DFT results

adsorbate-free Mo(110), surface Mo atom (bonded to 10 Mo, and to O and C of the adsorbate; 0.1 Å above the adsorbate-free surface's top heavy atom) beside the adsorbed product of the step OMe* → O* + CH3* (earlier: OMe is adsorbed alone), θ = 0.89 nm⁻² / r2SCAN+rVV10 (remark: the product may have lower forms) / shortest bond length Mo-Mo 2.64 Å / longest bond length Mo-Mo 3.16 Å / bond length Mo-O (to the adsorbate) 2.08 Å / bond length Mo-C (to the adsorbate) 2.30 Å